formula, system, theory, remark, result
"dried amorphous SiO2 surface with strained, exposed Si and a free OH density of 1.4 nm⁻²", "Hf atom (bonded to 4 F, and to 3 O of the surface) of intact adsorbed HfF4, at a coverage of 0.69/nm²", r2SCAN+rVV10, "one small patch, and a learned potential made the glass; the surface is metastable, as it has a lower form; partly dissociated, with a bond stretched by over 18%; at best metastable, as a reacted form is lower", minimum Hf–F bond length 1.90 Å; longest Hf-F bond distance 2.33 Å; shortest Hf(adsorbate)–O(surface) bond length 2.21 Å; Hf-O bond length to surface (max) 2.40 Å; vertical position with respect to the top non-H surface atom prior to adsorption -0.6 Å
"fluorinated monoclinic HfO2(-111), with 18.3 F per nm²", "surface Hf atom (bonded to 4 F and 4 O; 2.2 Å below the adsorbate-free surface's top heavy atom) beside intact adsorbed hexafluoroacetylacetone (enol), coverage 0.76 per nm²", r2SCAN+rVV10, "the surface is metastable, as it has a lower form; a bond of the surface opens", minimum Hf–F bond length 1.93 Å; longest Hf-F bond distance 2.21 Å; minimum Hf–O bond length 2.09 Å; longest Hf-O bond distance 2.39 Å
Cl-terminated Si(100)-(2×1) (one Cl per dimer atom), "Hf atom (bonded to 4 F, and to 2 Cl of the surface) of intact adsorbed HfF4, at a coverage of 0.85/nm²", r2SCAN+rVV10, "at best metastable, as a reacted form is lower", minimum Hf–F bond length 1.88 Å; longest Hf-F bond distance 1.96 Å; Hf–Cl bond length to the surface 2.92 Å; vertical position with respect to the top non-H surface atom prior to adsorption 1.6 Å